In experiments on IrO2 (P42/mnm), a = 4.49, c = 3.14 Å (rutile). tetragonal IrO2 (space group P42/mnm) was studied in r2SCAN+D3, where its unit-cell parameter a equals 4.476 angstrom and its unit-cell edge length c equals 3.158 angstrom.
Within LDA, melilite-type Sr2CdGe2OS6 is found to have a formation enthalpy of -1.3 eV/atom.
As measured, Bi12GeO20 (I23) has a refractive index of 2.54 (single crystal, at 660 nm). cubic Bi12GeO20 (space group I23) was studied in PBE0 (remark: of the electrons alone, at long wavelengths), where its index of refraction (n) equals 2.29 and its double refraction equals 0.000.
Within rVV10, cubic AlV4S8 (space group F-43m) is found to have a spin contribution to the V magnetic moment of 0.22 Bohr magnetons.